First-principles data

According to rev-vdW-DF2, SnVSSe3 (space group P3m1) has a magnetic moment of 0.18 μB/atom.
According to GGA-PBEsol, Ni20B6Sn3 (space group Fm-3m) (-1.5% uniaxial strain along [111]) (remark: doubtful) has a magnetic moment of 0.03 μB/atom.
According to GGA-PBEsol, TlErTe2 (space group R-3m) has a magnetic moment of 0.68 μB/atom.
According to GGA-PBE, Ni2Pd (space group Immm) (uniaxial strain ∥ [001]: -0.75%) has a magnetic moment of 0.59 μB/atom.